r²SCAN run on tetragonal Sr2BiGaO6 (101) surface (space group I4/m, tetragonal), a half layer of Ga termination above O, from the bulk band edges finished: EA = 4.56 eV
r2SCAN+U run on LiMn2O4 (space group C2/m), (100) surface, ending in Mn2O4 over Li, from the bulk band edges finished: EA = 5.60 eV